At the r²SCAN level, a (11-20) slab of intermetallic ThFe₄Co (space group No. 187) shows a workfunction of 3.81 eV.

At the r²SCAN level, a (21-30) slab of zirconium iron silicide ZrFe₃Si₂ (space group No. 191) shows a workfunction of 3.86 eV.

According to r²SCAN, the (20-21) surface of LaAu2Zn3 (space group P6/mmm) has a workfunction of 3.61 eV.

According to r²SCAN, a (001) slab of calcium iridium germanide CaIr₂Ge₂ (space group No. 139) has a workfunction of 2.27 eV.

According to r²SCAN, the (201) surface of Zr3S4 (space group Cmmm) has a workfunction of 3.58 eV.

According to r²SCAN, a (001) slab of lanthanum iridium sulfide La₅IrS₄ (space group No. 87) has a workfunction of 2.70 eV.

At the r²SCAN level, a (11-22) slab of Mn5Si3-type Si₃Zr₅ shows a workfunction of 3.64 eV.

At the LDA level, the (010) surface of NdFeGe2 (space group P21/m) (no spin) shows a workfunction of 4.19 eV.

According to r²SCAN, a (11-20) slab of intermetallic ZrAgZn (space group No. 194) has a workfunction of 4.51 eV.

According to r²SCAN, a (32-51) slab of intermetallic W₆Mo (space group No. 148) has a workfunction of 4.41 eV.

At the r²SCAN level, a (10-10) slab of intermetallic ErRhIn (space group No. 189) shows a workfunction of 3.43 eV.

At the r²SCAN level, the (310) surface of Sc4TiN5 (space group I4/m) shows a workfunction of 2.53 eV.